Computed values

With HSE06 on r2SCAN geometries, we obtain for an O atom (neighbours Zn at 2.00 Å (which has 4 O), In at 2.12 Å (5 O), In at 2.20 Å (4 O), Zn at 2.27 Å (5 O); 2.88 Å from the defect) at an O vacancy (charge 0; the missing O was bonded to 3 In and 1 Zn; nearest metals Zn at 1.9 Å, In at 1.9 Å, In at 2.1 Å, In at 2.3 Å and Ga at 3.3 Å) in amorphous multicomponent oxide with In, Ga and Zn cations in a mole ratio of 2:1:3 (remark: such values missed their lab check; a learned potential made the glass; the sign means little, as η is near 1) a nuclear quadrupole coupling constant C_Q of ¹⁷O of -3.11 MHz and an EFG tensor asymmetry of 0.92.

Calculations on an O atom (bonded to 3 In; to 4 In without the defect; 3.49 Å from the defect) at interstitial H (charge -1; as a hydroxyl; nearest metals In at 2.5 Å, In at 2.6 Å, In at 2.8 Å, In at 2.9 Å and In at 3.3 Å) in non-crystalline In2O3 with HSE06 on r2SCAN geometries (remark: such values missed their lab check; a learned potential made the glass; it may ionize in a larger cell; metals trap two of the electrons, and in HSE06 such forms are almost never as stable as charge +1) yield a nuclear quadrupole coupling constant C_Q of ¹⁷O of 4.94 MHz.

With LAK on r2SCAN geometries, we obtain for an O atom (bonded to 3 Ga; 3.30 Å from the defect) (the higher in coupling of 2 such) at interstitial H (charge -1; as H on metal; nearest metals Ga at 1.6 Å, Ga at 2.8 Å, Ga at 2.9 Å, Ga at 3.0 Å and Ga at 3.2 Å) in amorphous Ga2O3 (remark: such values missed their lab check; a learned potential made the glass; usually not the lowest form at this charge) a nuclear quadrupole coupling constant C_Q of ¹⁷O of 5.63 MHz.

With HSE06 on r2SCAN geometries, we obtain for an O atom (bonded to 1 In and 3 Zn; 2.55 Å from the defect) at an O vacancy with one H 2.3 Å away (charge -1; as H on metal; the missing O was bonded to 1 In and 3 Zn; the metals nearest to the vacant site are In at 1.9 Å, Zn at 2.0 Å, Zn at 2.2 Å, Zn at 2.2 Å and In at 3.0 Å) in amorphous oxide of In and Zn in the atomic ratio 1:1 (remark: such values missed their lab check; a learned potential made the glass; it may ionize in a larger cell; metals trap two of the electrons, and in HSE06 such forms are almost never as stable as charge +1) a nuclear quadrupole coupling constant C_Q of ¹⁷O of 3.15 MHz.

Calculations on an O atom (bonded to 3 In at 2.07 to 2.13 Å) in amorphous oxide of In and Ga in the atomic ratio 2:1 (quenched structure 7, no defects) with HSE06 on r2SCAN geometries (remark: such values missed their lab check; a learned potential made the glass) yield a nuclear quadrupole coupling constant C_Q of ¹⁷O of 4.62 MHz.

With r2SCAN meta-GGA, we obtain for an O atom (bonded to 1 Ga and 2 Zn; 2.85 Å from the defect) at an O vacancy (charge 0; the missing O was bonded to 3 Ga; nearest metals Ga at 1.4 Å, Ga at 1.5 Å, Ga at 2.8 Å, Ga at 3.4 Å and Ga at 3.6 Å) in amorphous Ga-Zn oxide (Ga:Zn = 2:1) (remark: such values missed their lab check; a learned potential made the glass; includes a lasting rearrangement of the glass; the sign means little, as η is near 1) a nuclear quadrupole coupling constant C_Q of ¹⁷O of -3.75 MHz and an EFG tensor asymmetry of 0.98.

Calculations on an O atom (bonded to 1 Ga and 3 Zn; 3.00 Å from the defect) at interstitial H (charge +1; as a hydroxyl; nearest metals Ga at 2.4 Å, Zn at 2.4 Å, Ga at 2.7 Å, Ga at 2.7 Å and Zn at 2.9 Å) in amorphous oxide of Ga and Zn in the atomic ratio 1:1 with LAK on r2SCAN geometries (remark: such values missed their lab check; a learned potential made the glass; includes a lasting rearrangement of the glass) yield a nuclear quadrupole coupling constant C_Q of ¹⁷O of 1.51 MHz.

With HSE06 on r2SCAN geometries, we obtain for an O atom (bonded to 4 Zn; 2.94 Å from the defect) at interstitial H (charge -1; as H on metal; nearest metals Zn at 1.6 Å, Zn at 1.7 Å, Zn at 2.4 Å, Zn at 2.4 Å and Zn at 3.0 Å) in amorphous oxide of Ga and Zn in the atomic ratio 1:5 (remark: such values missed their lab check; a learned potential made the glass; usually not the lowest form at this charge) a nuclear quadrupole coupling constant C_Q of ¹⁷O of -3.37 MHz.

Calculations on an O atom (bonded to 2 In, 1 Ga and 1 Zn at 1.91 to 2.32 Å) in amorphous multicomponent oxide with In, Ga and Zn cations in a mole ratio of 3:2:1 (quenched structure 6, no defects) with HSE06 on r2SCAN geometries (remark: such values missed their lab check; a learned potential made the glass; the sign means little, as η is near 1) yield a nuclear quadrupole coupling constant C_Q of ¹⁷O of 2.70 MHz.

Calculations on an O atom (bonded to 3 In and 1 Zn at 1.98 to 2.19 Å) in amorphous oxide of In and Zn in the atomic ratio 2:1 (quenched structure 6, no defects) with r2SCAN meta-GGA (remark: such values missed their lab check; a learned potential made the glass) yield a nuclear quadrupole coupling constant C_Q of ¹⁷O of 3.59 MHz and an EFG tensor asymmetry of 0.55.

With r2SCAN meta-GGA, we obtain for an O atom (bonded to 3 Ga; 3.33 Å from the defect) at an O vacancy (charge +2; the missing O was bonded to 1 In and 2 Ga; nearest metals Ga at 2.0 Å, Ga at 2.1 Å, In at 2.2 Å, Ga at 3.3 Å and Ga at 3.5 Å) in amorphous oxide of In and Ga in the atomic ratio 1:2 (remark: such values missed their lab check; a learned potential made the glass) a nuclear quadrupole coupling constant C_Q of ¹⁷O of 6.02 MHz and an EFG tensor asymmetry of 0.29.

With LAK on r2SCAN geometries, we obtain for an O atom (bonded to 1 In and 2 Ga; 3.34 Å from the defect) at interstitial H (charge +1; as a hydroxyl; nearest metals Ga at 2.3 Å, In at 2.4 Å, Ga at 2.5 Å, In at 2.7 Å and Ga at 2.8 Å) in amorphous In-Ga oxide (In:Ga = 1:5) (remark: such values missed their lab check; a learned potential made the glass) a nuclear quadrupole coupling constant C_Q of ¹⁷O of 3.68 MHz.

Calculations on an O atom (bonded to 1 In and 3 Zn; 2.85 Å from the defect) at an O vacancy holding two H (charge 0; as two H on metals; the missing O was bonded to 2 In and 2 Zn; nearest metals Zn at 2.1 Å, Zn at 2.1 Å, In at 2.2 Å, In at 2.8 Å and Zn at 3.2 Å) in amorphous oxide of In and Zn in the atomic ratio 1:5 with r2SCAN meta-GGA (remark: such values missed their lab check; a learned potential made the glass) yield a nuclear quadrupole coupling constant C_Q of ¹⁷O of -2.12 MHz and an EFG tensor asymmetry of 0.53.

Calculations on an O atom (bonded to 1 Ga and 2 Zn; 2.86 Å from the defect) at an O vacancy (charge 0; the missing O was bonded to 1 Ga and 3 Zn; nearest metals Ga at 1.4 Å, Zn at 1.6 Å, Zn at 2.2 Å, Zn at 2.3 Å and Zn at 3.2 Å) in amorphous Ga-Zn oxide (Ga:Zn = 1:2) with LAK on r2SCAN geometries (remark: such values missed their lab check; a learned potential made the glass) yield a nuclear quadrupole coupling constant C_Q of ¹⁷O of 2.99 MHz.

Calculations on an O atom (bonded to 3 Ga and 1 Zn; to 2 Ga and 1 Zn without the defect; 2.22 Å from the defect) at an O vacancy holding one H (charge +1; as H on metal; the missing O was bonded to 3 Ga; nearest metals Ga at 1.6 Å, Ga at 1.9 Å, Ga at 2.3 Å, Ga at 3.2 Å and Ga at 3.6 Å) in amorphous oxide of Ga and Zn in the atomic ratio 5:1 with LAK on r2SCAN geometries (remark: such values missed their lab check; a learned potential made the glass; includes a lasting rearrangement of the glass) yield a nuclear quadrupole coupling constant C_Q of ¹⁷O of 4.00 MHz.

With LAK on r2SCAN geometries, we obtain for an O atom (neighbours Zn at 1.99 Å (which has 4 O), Zn at 2.00 Å (4 O), Zn at 2.06 Å (4 O), In at 2.20 Å (4 O); 2.74 Å from the defect) at an O vacancy (charge +2; the missing O was bonded to 1 In and 3 Zn; nearest metals Zn at 2.3 Å, Zn at 2.3 Å, Zn at 2.5 Å, In at 2.5 Å and Zn at 3.1 Å) in amorphous oxide of In and Zn in the atomic ratio 1:3 (remark: such values missed their lab check; a learned potential made the glass; includes a lasting rearrangement of the glass) a nuclear quadrupole coupling constant C_Q of ¹⁷O of 3.86 MHz and an EFG tensor asymmetry of 0.47.

With r2SCAN meta-GGA, we obtain for an O atom (of a hydroxyl; neighbours Ga at 1.84 Å (which has 4 O), Zn at 2.05 Å (4 O); H at 0.981 Å; 0.98 Å from the defect) at interstitial H (charge +1; as a hydroxyl; nearest metals Ga at 2.4 Å, Zn at 2.5 Å, Ga at 3.1 Å, Ga at 3.2 Å and Ga at 3.3 Å) in amorphous multicomponent oxide with In, Ga and Zn cations in a mole ratio of 1:4:1 (remark: such values missed their lab check; a learned potential made the glass; includes a lasting rearrangement of the glass) a nuclear quadrupole coupling constant C_Q of ¹⁷O of 7.58 MHz and an EFG tensor asymmetry of 0.65.

Calculations on an O atom (bonded to 2 In, 1 Ga and 1 Zn; to 2 In and 1 Ga without the defect; 3.91 Å from the defect) at interstitial H (charge -1; as a hydroxyl; nearest metals Zn at 2.4 Å, Ga at 2.6 Å, In at 2.7 Å, In at 2.8 Å and Ga at 3.0 Å) in amorphous multicomponent oxide with In, Ga and Zn cations in a mole ratio of 2:3:1 with r2SCAN meta-GGA (remark: such values missed their lab check; a learned potential made the glass; it may ionize in a larger cell; metals trap two of the electrons, and in HSE06 such forms are almost never as stable as charge +1) yield a nuclear quadrupole coupling constant C_Q of ¹⁷O of -3.22 MHz and an EFG tensor asymmetry of 0.24.

Calculations on an O atom (bonded to 2 In and 2 Zn; 3.13 Å from the defect) at an O vacancy (charge 0; the missing O was bonded to 1 Ga and 3 Zn; nearest metals Ga at 1.4 Å, Zn at 1.7 Å, Zn at 1.7 Å, Zn at 2.3 Å and Zn at 3.3 Å) in amorphous In-Ga-Zn oxide (In:Ga:Zn = 1:1:2) with r2SCAN meta-GGA (remark: such values missed their lab check; a learned potential made the glass) yield a nuclear quadrupole coupling constant C_Q of ¹⁷O of 1.74 MHz and an EFG tensor asymmetry of 0.64.

Calculations on an O atom (bonded to 1 In and 2 Ga; to 1 In and 3 Ga without the defect; 2.12 Å from the defect) at an O vacancy (charge +2; the missing O was bonded to 2 In and 1 Ga; nearest metals In at 1.9 Å, In at 2.3 Å, Ga at 2.6 Å, Ga at 3.1 Å and In at 3.2 Å) in amorphous oxide of In and Ga in the atomic ratio 1:1 with r2SCAN meta-GGA (remark: such values missed their lab check; a learned potential made the glass) yield a nuclear quadrupole coupling constant C_Q of ¹⁷O of 5.25 MHz and an EFG tensor asymmetry of 0.32.

With LAK on r2SCAN geometries, we obtain for an O atom (neighbours Zn at 2.00 Å (which has 4 O), In at 2.03 Å (5 O), In at 2.23 Å (6 O), In at 2.39 Å (6 O); 2.11 Å from the defect) at an O vacancy (charge +2; the missing O was bonded to 4 In; nearest metals In at 1.8 Å, In at 2.4 Å, In at 2.9 Å, In at 3.0 Å and Zn at 3.2 Å) in amorphous oxide of In and Zn in the atomic ratio 5:1 (remark: such values missed their lab check; a learned potential made the glass) a nuclear quadrupole coupling constant C_Q of ¹⁷O of -1.52 MHz and an EFG tensor asymmetry of 0.16.

With LAK on r2SCAN geometries, we obtain for an O atom (bonded to 3 In and 1 Ga; 3.68 Å from the defect) at an O vacancy holding one H (charge -1; as H on metal; the missing O was bonded to 2 In and 2 Zn; nearest metals Zn at 1.7 Å, In at 1.9 Å, Zn at 2.2 Å, In at 2.4 Å and Zn at 3.3 Å) in amorphous In-Ga-Zn oxide (In:Ga:Zn = 3:1:1) (remark: such values missed their lab check; a learned potential made the glass; it may ionize in a larger cell; metals trap two of the electrons, and in HSE06 such forms are almost never as stable as charge +1) a nuclear quadrupole coupling constant C_Q of ¹⁷O of -3.45 MHz.

With HSE06 on r2SCAN geometries, we obtain for an O atom (bonded to 1 In and 3 Zn at 1.94 to 2.15 Å) in amorphous oxide of In and Zn in the atomic ratio 1:2 (quenched structure 3, no defects) (remark: such values missed their lab check; a learned potential made the glass) a nuclear quadrupole coupling constant C_Q of ¹⁷O of -2.52 MHz.

Calculations on an O atom (bonded to 1 In, 2 Ga and 1 Zn; to 1 In and 2 Ga without the defect; 3.10 Å from the defect) at an O vacancy with one H 2.3 Å away (charge -1; as H on metal; the missing O was bonded to 1 In and 2 Ga; the metals nearest to the vacant site are Ga at 1.5 Å, Zn at 1.6 Å, Zn at 2.3 Å, Ga at 2.5 Å and Ga at 3.0 Å) in non-crystalline InGaZnO4 with HSE06 on r2SCAN geometries (remark: such values missed their lab check; a learned potential made the glass; metals trap two of the electrons, and in HSE06 such forms are almost never as stable as charge +1) yield a nuclear quadrupole coupling constant C_Q of ¹⁷O of 3.47 MHz.

Calculations on an O atom (bonded to 1 In, 1 Ga and 1 Zn at 1.80 to 2.10 Å) in amorphous multicomponent oxide with In, Ga and Zn cations in a mole ratio of 2:1:2 (quenched structure 6, no defects) with HSE06 on r2SCAN geometries (remark: such values missed their lab check; a learned potential made the glass) yield a nuclear quadrupole coupling constant C_Q of ¹⁷O of 4.88 MHz.

Calculations on an O atom (bonded to 3 In and 1 Zn; 3.93 Å from the defect) at interstitial H (charge -1; as a hydroxyl; nearest metals Zn at 2.5 Å, In at 2.5 Å, In at 2.7 Å, In at 2.8 Å and In at 3.0 Å) in amorphous multicomponent oxide with In, Ga and Zn cations in a mole ratio of 4:1:1 with LAK on r2SCAN geometries (remark: such values missed their lab check; a learned potential made the glass; metals trap two of the electrons, and in HSE06 such forms are almost never as stable as charge +1; includes a lasting rearrangement of the glass) yield a nuclear quadrupole coupling constant C_Q of ¹⁷O of 2.29 MHz.

With LAK on r2SCAN geometries, we obtain for an O atom (bonded to 3 In and 1 Zn; 2.99 Å from the defect) at an O vacancy with one H 2.7 Å away (charge -1; as H on metal; the missing O was bonded to 1 In, 1 Ga and 1 Zn; the metals nearest to the vacant site are Ga at 1.6 Å, Zn at 1.7 Å, In at 2.3 Å, Zn at 3.2 Å and Zn at 3.7 Å) in amorphous multicomponent oxide with In, Ga and Zn cations in a mole ratio of 5:1:6 (remark: such values missed their lab check; a learned potential made the glass; it may ionize in a larger cell; metals trap two of the electrons, and in HSE06 such forms are almost never as stable as charge +1) a nuclear quadrupole coupling constant C_Q of ¹⁷O of 3.82 MHz.

With r2SCAN meta-GGA, we obtain for an O atom (bonded to 3 In; 3.73 Å from the defect) at an O vacancy (charge +2; the missing O was bonded to 3 In and 1 Ga; nearest metals Ga at 2.0 Å, In at 2.3 Å, In at 2.4 Å, In at 2.9 Å and In at 3.5 Å) in amorphous In-Ga-Zn oxide (In:Ga:Zn = 10:1:1) (remark: such values missed their lab check; a learned potential made the glass; includes a lasting rearrangement of the glass) a nuclear quadrupole coupling constant C_Q of ¹⁷O of 5.24 MHz and an EFG tensor asymmetry of 0.20.